orthorhombic NbMoO₅ (space group Amm2, #38) (under 2 GPa) was studied in DFT (r2SCAN), where its net moment equals 0.13 μB/atom. monoclinic YAgSSe (space group P2₁, #4) was studied in mTASK, where its computed band gap equals 2.18 eV.